Computed values

amorphous In-Zn-O with In:Zn = 1:5, In atom (neighbours O at 2.02, 2.08, 2.20, 2.24, 2.26 and 2.49 Å; nearest metal Zn at 2.85 Å; 2.74 Å from the defect) at interstitial H (charge +1; as a hydroxyl; nearest metals Zn at 2.4 Å, Zn at 2.4 Å, Zn at 2.6 Å, Zn at 2.6 Å and In at 2.7 Å) / LAK ΔSCF on r2SCAN geometries (remark: not checked against measurements; a learned potential made the glass; without the cell's charged background, about 0.2 eV higher per unit of positive charge) / In 3d chemical shift in binding energy, referenced to the average of all In sites in the defect-free film -0.16 eV
4H-carborundum [P63mc], iron-on-silicon substitution (Fe_Si), at a hexagonal (h) Si lattice site, total spin moment 4 μB in the 0 charge state and 5 μB in the -1 charge state / DD-r2SCAN (remark: such values missed their lab check) / lattice relaxation energy in charge state 0, starting from the relaxed structure of charge state -1 0.28 eV / Huang–Rhys factor in charge state 0, starting from the geometry of charge state -1 3.7 / ħΩ (charge 0, 0/-1 configuration coordinate) 64 meV / lattice relaxation energy in charge state -1, starting from the relaxed structure of charge state 0 0.30 eV / Huang–Rhys factor in charge state -1, starting from the geometry of charge state 0 3.8 / ħΩ (charge -1, 0/-1 configuration coordinate) 68 meV
elemental silicon-I, silicon interstitial (Si_i), μ_tot(q = +1) = 1 μB, μ_tot(q = 0) = 0 μB, q = +1 in a metastable atomic configuration / DD-r2SCAN + one-dimensional multiphonon theory with HSE06 coupling (remark: one charge is never the lowest (negative U); one vibration describes it poorly; from an extrapolated curve; such values missed their lab check badly, and real capture can be far faster) / σp(T = 300 K) for direct multiphonon capture of a hole at a defect of charge 0 4.6e-14 cm²
solid Mo(C5H5)(allyl)(CO)2, molecular lattice, sp. gr. P21/c, primitive-cell Z = 8, hypothetical packing borrowed from the Cr congener, ordered version of a disordered structure / r2SCAN+rVV10//rev-vdW-DF2 (remark: the same calculation in rev-vdW-DF2 missed its lab check on differences between like compounds) / heat of sublimation at 298 K 93.4 kJ/mol